SevenNet-0 (machine-learned potential) gives N substituting for O in PbSiO3 in Pm-3m (1 in 24) a substitution energy of 3.82 eV.
DFT (PBE) predicts that a hafnium substitutional on tantalum (Hf_Ta) in Ta₂Nb₃N₅ in P6̄m2 (1 in 8) has a substitution energy of -0.16 eV.
SCAN predicts that a cadmium substitutional on indium (Cd_In) in Sc₂InN₃ in P3̄m1 (1 in 8) (remark: doubtful: it includes the strain energy of another functional's geometry) has a substitution energy of 1.74 eV.
DFT (PBEsol) gives a sulfur substitutional on nitrogen (S_N) in InBNSb in R3m (1 in 7) a substitution energy of 0.18 eV.
rev-vdW-DF2 gives As substituting for Te (site 3 of 3) in NbWSTe3 in P3m1 (1 in 12) a substitution energy of 0.51 eV.
PW91 gives a tungsten substitutional on niobium (W_Nb) in Ta₂NbC₃ in C2/m (1 in 5) (remark: doubtful: it includes the strain energy of another functional's geometry) a substitution energy of 1.66 eV.
DFT (PBEsol) predicts that a tantalum substitutional on zirconium (Ta_Zr) (site 1 of 2) in Zr₂GeSiO₈ in I4̄ (1 in 8) (remark: doubtful: it includes the strain energy of another functional's geometry) has a substitution energy of 3.53 eV.
r2SCAN meta-GGA gives Na substituting for Ca in SrCaTi2O6 in I-42m (1 in 4) a substitution energy of 4.84 eV.
PET-OMat-S (machine-learned potential) predicts that a bismuth substitutional on zirconium (Bi_Zr) in Sr₂ZrTiO₆ in I4/m (1 in 4) has a substitution energy of 8.31 eV.
WC predicts that a magnesium substitutional on iron (Mg_Fe) in FePb₂TaO₆ in Fm3̄m (1 in 4) (remark: doubtful: it includes the strain energy of another functional's geometry) has a substitution energy of -1.72 eV.
DFT-LDA gives a bromine substitutional on selenium (Br_Se) in HfSn₂S₅Se in P3m1 (1 in 4) (remark: doubtful: it includes the strain energy of another functional's geometry) a substitution energy of -1.01 eV.
WC predicts that a nickel substitutional on ruthenium (Ni_Ru) in orthorhombic RuB₂ (1 in 8) (remark: doubtful: it includes the strain energy of another functional's geometry) has a substitution energy of 1.40 eV.
DFT (PBEsol) gives Sn substituting for In (site 2 of 2) in In2GaSb3 in P3m1 (1 in 8) a substitution energy of 0.57 eV.
rev-vdW-DF2 predicts that a sulfur substitutional on tellurium (S_Te) in InNbSe₂Te₂ in P2/m (1 in 8) (remark: doubtful: it includes the strain energy of another functional's geometry) has a substitution energy of -0.91 eV.
r2SCAN meta-GGA predicts that an antimony substitutional on sulfur (Sb_S) (site 1 of 2) in Pt₃S₂Se₄ in P3m1 (1 in 8) (remark: doubtful: it includes the strain energy of another functional's geometry) has a substitution energy of 0.37 eV.
PET-OMat-S (machine-learned potential) predicts that a niobium substitutional on titanium (Nb_Ti) in anatase TiO₂ in I4₁/amd (1 in 10) has a substitution energy of 1.58 eV.
optB86b-vdW predicts that an indium substitutional on silicon (In_Si) (site 3 of 3) in Ge₅Si₃ in P1 (1 in 12) (remark: doubtful: it includes the strain energy of another functional's geometry) has a substitution energy of 0.87 eV.
DFT (PBEsol) gives a sulfur substitutional on phosphorus (S_P) in Al₂PAs in R3m (1 in 7) a substitution energy of 0.25 eV.
DFT (PBEsol) predicts that Au substituting for Ni (site 1 of 2) in Ni2HfTiO6 in R3 (1 in 8) has a substitution energy of 3.13 eV.
rev-vdW-DF2 gives an antimony substitutional on sulfur (Sb_S) in In₄Te₂SeS in P3m1 (1 in 4) (remark: doubtful: it includes the strain energy of another functional's geometry) a substitution energy of 1.50 eV.
DFT (PBEsol) predicts that a tin substitutional on gallium (Sn_Ga) in zinc-blende GaN in F4̄3m (1 in 16) has a substitution energy of 2.84 eV.
PET-OMat-S (machine-learned potential) gives a gallium substitutional on silicon (Ga_Si) in Mg₂GeSiN₄ in P2₁ (1 in 4) a substitution energy of 3.41 eV.
PBE+D3(BJ) gives Sb substituting for Zr in Zr2TiSnN4Cl4 in Fmm2 (1 in 6) a substitution energy of 5.66 eV.
r2SCAN meta-GGA predicts that a bromine substitutional on sulfur (Br_S) (3-fold site) in Mo₄AlS₈ in I4̄m2 (1 in 16) (remark: doubtful: the cell's symmetry or starting geometry may have kept it from a lower structure) has a substitution energy of 0.60 eV.
PBEsol+D3(BJ) predicts that Se substituting for Br in Cs2ClBr in R-3m (1 in 7) (remark: doubtful: it includes the strain energy of another functional's geometry) has a substitution energy of 3.53 eV.
optB88-vdW gives an aluminum substitutional on germanium (Al_Ge) (site 1 of 2) in Ge₂SbAuTe₅ in P3m1 (1 in 8) (remark: doubtful: it includes the strain energy of another functional's geometry) a substitution energy of -0.69 eV.
DFT (PBE) predicts that a mercury substitutional on aluminum (Hg_Al) in chalcopyrite AgAlSe₂ in I4̄2d (1 in 8) has a substitution energy of 2.54 eV.
r2SCAN meta-GGA predicts that an indium substitutional on copper (In_Cu) in SnCuO₂ in P4mm (1 in 8) (remark: doubtful: it includes the strain energy of another functional's geometry) has a substitution energy of -1.99 eV.
r2SCAN+rVV10 gives Nb substituting for Sn in TiSn3S8 in R-3m (1 in 12) (remark: doubtful) a substitution energy of -1.77 eV.
DFT (PBEsol) gives a hafnium substitutional on zirconium (Hf_Zr) in Zr₂Si in I4/mcm (1 in 16) a substitution energy of 0.08 eV.
SevenNet-l3i5 (machine-learned potential) predicts that a selenium substitutional on tellurium (Se_Te) in rock-salt PbTe (1 in 16) has a substitution energy of -0.22 eV.
PET-OMAD-S (machine-learned potential) predicts that an aluminum substitutional on zinc (Al_Zn) (site 3 of 3) in MgZnO₂ in C2 (1 in 9) has a substitution energy of -2.67 eV.